According to DFT-r2SCAN, Ti3Zn in Pmm2 has a density of states within about 0.2 eV of the Fermi energy of 0.857 states/eV per atom and an average Fermi velocity of 1.597 10⁵ m/s.

According to PW91, orthorhombic Bi1 In3 Se2 Te4 in Imm2, No. 44 (remark: doubtful: it includes the strain energy of another functional's geometry) has a formation energy from the elements of -0.2 eV/atom.

According to DFT-PBEsol, tetragonal Lu1 Nb1 O8 Si2 in I4̄m2, No. 119 (under biaxial strain of +1.5% in the (001) plane) has an average volume per atom of 11 A^3/atom.

According to DFT-PBE, tetragonal intermetallic BaCaMn₂Bi₄ in P4mm, No. 99 (remark: not the ground state; doubtful) has a density of states within about 0.2 eV of the Fermi energy of 0.604 states/eV per atom.